First-principles data

Crystal	Symmetry	System	Theory	Remark	Cleavage energy [J/m2]
SiTe	Cmc21	sheet, 2 layers	rVV10	-	0.42
In2TeSe	Cm	atomically thin sheet, thickness 1 layer	r2SCAN+D4	-	0.27
CoTeI	Pmmn	atomically thin sheet, 2-layer	rVV10	-	0.42
Hf4VS8Se2	Cm	sheet, 1 layer	rVV10	-	0.38
BiSbSe2Te	R3m	atomically thin sheet, 2-layer	r2SCAN+D3(BJ)	-	0.33
MoSSe	Pnnm	atomically thin sheet, thickness 1 layer	r2SCAN+D3(BJ)	-	0.45
PbMnBr4 (lead manganese bromide)	P2/m	atomically thin sheet, 3-layer	rVV10	-	0.26
NbSe2IBr	P-1	atomically thin sheet, thickness 1 layer	r2SCAN+rVV10	-	0.25
PbCN2	Pnma	atomically thin sheet, 2-layer	LDA	-	0.52
Hf3S3Se2Te	R3	sheet, 1 layer	r2SCAN+D3(BJ)	-	0.32
WSeTe	Pmmn	atomically thin sheet, thickness 1 layer	r2SCAN+rVV10	-	0.35
La2PbI2 (lanthanum lead iodide)	R-3m	atomically thin sheet, 2-layer	rVV10	-	0.27
GeI2	P6_3mc	atomically thin sheet, thickness 1 layer	r2SCAN+rVV10	-	0.22
BiSb2Te4	R-3m	atomically thin sheet, 2-layer	BEEF-vdW	doubtful: differences from other cells or methods may come from unequal k-meshes, smearings or other settings	0.22
Zr3VS8 (zirconium vanadium sulfide)	R-3m	atomically thin sheet, 2-layer	r2SCAN+D3(BJ)	-	0.34
WMo2Se3Te3	Cm	sheet, 1 layer	HSE06+D3	-	0.34
UB2O6	C2/c	atomically thin sheet, thickness 1 layer	r2SCAN+D4	-	0.35
Bi2Te3 (bismuth telluride)	Pnma	atomically thin sheet, 2-layer	r2SCAN+D3(BJ)	-	0.40
MoVSeTe3	C2/m	atomically thin sheet, 3-layer	rVV10	-	0.51
ZrP2O6F2	P-3m1	atomically thin sheet, thickness 1 layer	r2SCAN+D3(BJ)	-	0.26
Sb2SSe2	R3m	atomically thin sheet, 2-layer	HSE06+D3	-	0.25
TiP2S6	R3	sheet, 2 layers	rVV10	-	0.33
ScOBr	Pmmn	atomically thin sheet, 3-layer	SevenNet-l3i5+D3(BJ) (machine-learned potential)	-	0.22
Sn2HfF8	C2/m	sheet, 1 layer	rVV10	-	0.32
ZrBrCl	P2_1/m	atomically thin sheet, 2-layer	r2SCAN+D3(BJ)-ATM	-	0.22
Hf2Zr3S7Se3	Cm	atomically thin sheet, 2-layer	r2SCAN+rVV10	-	0.31
HfSbSe4	C2/m	atomically thin sheet, 4-layer	optB88-vdW	-	0.38
NbSn2S6 (niobium tin sulfide)	P-31m	atomically thin sheet, 3-layer	r2SCAN+D3(BJ)	-	0.25
HfS2 (hafnium sulfide)	R-3m	atomically thin sheet, thickness 1 layer	HSE06+D3	-	0.23
Hf4TiSSe9	Cm	atomically thin sheet, thickness 1 layer	r2SCAN+D3(BJ)	doubtful: differences from other cells or methods may come from unequal k-meshes, smearings or other settings	0.36
Sc4C2F3	P-3m1	atomically thin sheet, 2-layer	rVV10	-	0.33
Au2SbF8	C2/m	atomically thin sheet, thickness 1 layer	rev-vdW-DF2	doubtful	0.22